Calculated properties

Pt-Cu-Zn compound PtCu2Zn5 in No. 139 by r²SCAN => intraband plasma frequency 7.59 eV, RMS Fermi velocity 11.0 ×10⁵ m/s, ρ0λ product 9.74 ×10⁻¹⁶ Ω m², ħω_p,min 6.93 eV, plasma frequency along the direction where it is highest 7.90 eV, best-axis ρλ 9.18 ×10⁻¹⁶ Ω m²
Ti-Mn-Al compound Ti4MnAl3 in No. 123 by r²SCAN => intraband plasma frequency 2.68 eV, RMS Fermi velocity 2.33 ×10⁵ m/s, ρ0λ product 17.9 ×10⁻¹⁶ Ω m², ħω_p,min 1.78 eV, plasma frequency along the direction where it is highest 3.03 eV, best-axis ρλ 14.4 ×10⁻¹⁶ Ω m²
ordered W0.5Mo0.5Cr7 in No. 123 by r²SCAN => intraband plasma frequency 2.33 eV, RMS Fermi velocity 4.19 ×10⁵ m/s, ρ0λ product 41.4 ×10⁻¹⁶ Ω m², ħω_p,min 2.30 eV, plasma frequency along the direction where it is highest 2.34 eV, best-axis ρλ 40.5 ×10⁻¹⁶ Ω m²
La-Mg-Ga compound LaMg3Ga2 in No. 12 by r²SCAN => intraband plasma frequency 3.15 eV, RMS Fermi velocity 5.14 ×10⁵ m/s, ρ0λ product 26.9 ×10⁻¹⁶ Ω m², ħω_p,min 2.98 eV, plasma frequency along the direction where it is highest 3.35 eV, best-axis ρλ 23.5 ×10⁻¹⁶ Ω m²
Fe-Pt-Zn compound Fe5Pt6Zn in No. 12 by r²SCAN => intraband plasma frequency 5.29 eV, RMS Fermi velocity 6.16 ×10⁵ m/s, ρ0λ product 14.3 ×10⁻¹⁶ Ω m², ħω_p,min 4.92 eV, plasma frequency along the direction where it is highest 5.48 eV, best-axis ρλ 12.4 ×10⁻¹⁶ Ω m²
V2RuN in R3m by r²SCAN => intraband plasma frequency 4.06 eV, RMS Fermi velocity 3.74 ×10⁵ m/s, ρ0λ product 12.2 ×10⁻¹⁶ Ω m², ħω_p,min 3.64 eV, plasma frequency along the direction where it is highest 4.26 eV, best-axis ρλ 11.6 ×10⁻¹⁶ Ω m²
silver nickel palladium oxide (AgNiPdO4) in No. 74 by r²SCAN+U => intraband plasma frequency 0.72 eV, RMS Fermi velocity 1.23 ×10⁵ m/s, ρ0λ product 122 ×10⁻¹⁶ Ω m², ħω_p,min 0.65 eV, plasma frequency along the direction where it is highest 0.85 eV, best-axis ρλ 96.6 ×10⁻¹⁶ Ω m²
Sc-Ti-In compound Sc6TiIn5 in No. 65 by r²SCAN => intraband plasma frequency 2.17 eV, RMS Fermi velocity 2.66 ×10⁵ m/s, ρ0λ product 31.3 ×10⁻¹⁶ Ω m², ħω_p,min 1.98 eV, plasma frequency along the direction where it is highest 2.50 eV, best-axis ρλ 25.3 ×10⁻¹⁶ Ω m²
calcium scandium arsenide (CaScAs) in No. 139 by r²SCAN => intraband plasma frequency 2.55 eV, RMS Fermi velocity 3.57 ×10⁵ m/s, ρ0λ product 29.6 ×10⁻¹⁶ Ω m², ħω_p,min 1.11 eV, plasma frequency along the direction where it is highest 3.02 eV, best-axis ρλ 21.5 ×10⁻¹⁶ Ω m²
LiY6Al5 in Cmmm by r²SCAN => intraband plasma frequency 2.41 eV, RMS Fermi velocity 3.60 ×10⁵ m/s, ρ0λ product 32.9 ×10⁻¹⁶ Ω m², ħω_p,min 2.34 eV, plasma frequency along the direction where it is highest 2.46 eV, best-axis ρλ 32.1 ×10⁻¹⁶ Ω m²
Sc-Hf-Co compound ScHf2Co3 in No. 123 by r²SCAN => intraband plasma frequency 4.14 eV, RMS Fermi velocity 5.41 ×10⁵ m/s, ρ0λ product 16.1 ×10⁻¹⁶ Ω m², ħω_p,min 3.68 eV, plasma frequency along the direction where it is highest 4.35 eV, best-axis ρλ 14.8 ×10⁻¹⁶ Ω m²
Ac2SI2 in No. 166 by r²SCAN+rVV10 => intraband plasma frequency 1.69 eV, RMS Fermi velocity 3.73 ×10⁵ m/s, ρ0λ product 73.2 ×10⁻¹⁶ Ω m², ħω_p,min 0.15 eV, plasma frequency along the direction where it is highest 2.07 eV, best-axis ρλ 48.9 ×10⁻¹⁶ Ω m²